Simulation summary

## monoclinic hafnium oxide in P2_1/c, O-site S next to Hf-site Nb, charge 0, spin 1/2, on the O site with 3 Hf at a mean 2.08 Å, about C1 symmetry, nucleus: O with 2 Hf at 2.07 to 2.08 Å and 1 Nb at 2.09 Å, 2.09 Å from the atom with the most spin
PBEsol on HSE06 geometries results
¹⁷O A_iso: 2.94 MHz
¹⁷O anisotropic hfi parameter (A∥ − a)/2: -3.91 MHz
Voronoi spin population of the atom: 0.042 electrons

## α-Al2O3 in R-3c, Rh on Al's site, charge -3, spin 1/2, about C1 symmetry, nucleus: O with 3 Al at 1.79 to 1.86 Å and 1 Rh at 2.12 Å, 2.12 Å from the atom with the most spin
HSE06 hybrid DFT results
remark: this charge is never the stable one
¹⁷O A_iso: -41.4 MHz
¹⁷O anisotropic hfi parameter (A∥ − a)/2: -9.69 MHz
nuclear quadrupole coupling constant of ¹⁷O: -1.36 MHz
EFG asymmetry (Vxx − Vyy)/Vzz: 0.55
Voronoi spin population of the atom: 0.053 electrons
s contribution to the site's PAW-sphere spin magnetisation: 0.005 electrons

## rutile GeO2 in P42/mnm, Mn on Ge's site, charge 0, spin 3/2, about D2h symmetry, nucleus: O with 3 Ge at 1.88 to 1.91 Å, 3.93 Å from the atom with the most spin, mean of 8 alike
DD-PBE0 on HSE06 geometries results
¹⁷O A_iso: -0.32 MHz
¹⁷O anisotropic hfi parameter (A∥ − a)/2: -0.24 MHz
nuclear quadrupole coupling constant of ¹⁷O: 8.01 MHz
Voronoi spin population of the atom: 0.001 electrons

## m-zirconia, Zr-site Ti next to Zr-site Ge, charge +1, spin 1/2, about C1 symmetry, nucleus: O with 3 Zr at 2.12 to 2.22 Å and 1 Ti at 2.37 Å, 2.51 Å from the atom with the most spin
PBEsol on HSE06 geometries results
remark: a lower, rearranged state exists
¹⁷O A_iso: -4.92 MHz
¹⁷O anisotropic hfi parameter (A∥ − a)/2: -4.48 MHz
nuclear quadrupole coupling constant of ¹⁷O: -0.94 MHz
Voronoi spin population of the atom: 0.026 electrons

## magnesium oxide (MgO), vacancy on the Mg sublattice next to Mg-site Ga, charge +1, spin 1, about C2v symmetry, nucleus: O with 6 Mg at 2.08 to 2.15 Å, 2.93 Å from the atom with the most spin, mean of 4 alike
DD-PBE0 on HSE06 geometries results
¹⁷O A_iso: -1.41 MHz
¹⁷O anisotropic hfi parameter (A∥ − a)/2: -2.25 MHz
nuclear quadrupole coupling constant of ¹⁷O: -0.64 MHz
Voronoi spin population of the atom: 0.023 electrons

## HfSiO4 in I41/amd, La on Hf's site, charge +1, spin 1, about C1 symmetry, nucleus: O with 1 Si at 1.60 Å, 1 Hf at 2.12 Å and 1 La at 2.44 Å, 2.42 Å from the atom with the most spin
HSE06 hybrid DFT results
remark: the defect's images may have set the spin's place
¹⁷O A_iso: -2.52 MHz
¹⁷O anisotropic hfi parameter (A∥ − a)/2: -7.56 MHz
nuclear quadrupole coupling constant of ¹⁷O: 3.55 MHz
EFG asymmetry (Vxx − Vyy)/Vzz: 0.59
Voronoi spin population of the atom: 0.083 electrons
s contribution to the site's PAW-sphere spin magnetisation: 0.001 electrons

## ordered Hf0.5Zr0.5O2 in Pc, Hf-site W next to Hf-site Si, polar orthorhombic phase, Hf and Zr in alternate (001) planes, charge -1, spin 3/2, about C1 symmetry, nucleus: O with 1 Zr at 2.09 Å, 1 W at 2.13 Å and 1 Hf at 2.14 Å, 2.13 Å from the atom with the most spin
PBEsol on HSE06 geometries results
¹⁷O A_iso: 2.02 MHz
¹⁷O anisotropic hfi parameter (A∥ − a)/2: 1.62 MHz
Voronoi spin population of the atom: 0.105 electrons

## β-gallium oxide, Ga-site Ti next to Ga-site Al, charge 0, spin 1/2, on the Ga site with 6 O at a mean 2.00 Å and the Ga site with 6 O at a mean 2.00 Å, about C1 symmetry, nucleus: O with 2 Ga at 1.82 to 1.93 Å and 1 Ti at 2.01 Å, 2.01 Å from the atom with the most spin
DD-PBE0 on HSE06 geometries results
¹⁷O A_iso: 5.10 MHz
¹⁷O anisotropic hfi parameter (A∥ − a)/2: -2.17 MHz
Voronoi spin population of the atom: 0.019 electrons

## cubic yttrium oxide, vacancy on the Y sublattice next to Y-site Ge, charge -1, spin 1/2, on the Y site with 6 O at a mean 2.28 Å and the Y site with 6 O at a mean 2.28 Å, about C1 symmetry, nucleus: O with 4 Y at 2.20 to 2.33 Å, 2.89 Å from the atom with the most spin
PBEsol on HSE06 geometries results
remark: this charge is never the stable one
¹⁷O A_iso: -6.15 MHz
¹⁷O anisotropic hfi parameter (A∥ − a)/2: -8.29 MHz
nuclear quadrupole coupling constant of ¹⁷O: 0.89 MHz
Voronoi spin population of the atom: 0.051 electrons

## ZrSiO4 in I41/amd, Y on Zr's site, charge 0, spin 1/2, about C1 symmetry, nucleus: O with 1 Si at 1.60 Å, 1 Zr at 2.16 Å and 1 Y at 2.37 Å, 2.46 Å from the atom with the most spin
HSE06 hybrid DFT results
remark: the defect's images may have set the spin's place
¹⁷O A_iso: -3.76 MHz
¹⁷O anisotropic hfi parameter (A∥ − a)/2: -12.8 MHz
nuclear quadrupole coupling constant of ¹⁷O: 3.57 MHz
EFG asymmetry (Vxx − Vyy)/Vzz: 0.51
Voronoi spin population of the atom: 0.071 electrons
s contribution to the site's PAW-sphere spin magnetisation: 0.001 electrons

## zinc oxide (ZnO), Zn-site vanadium, charge +1, spin 1, about C3v symmetry, nucleus: O with 4 Zn at 1.97 to 2.01 Å, 3.15 Å from the atom with the most spin
HSE06 hybrid DFT results
¹⁷O A_iso: 0.02 MHz
¹⁷O anisotropic hfi parameter (A∥ − a)/2: -0.31 MHz
nuclear quadrupole coupling constant of ¹⁷O: 0.14 MHz
EFG asymmetry (Vxx − Vyy)/Vzz: 0.00
Voronoi spin population of the atom: 0.000 electrons